K2RuH6 [Fm-3m]
functional: r2SCAN
remark: the magnetic order is undecided
maximum local magnetic moment: 1.05 μB
magnetization: 0.00 T
energy gain of the FM state over the most stable alternative spin configuration: 0.0 meV per magnetic atom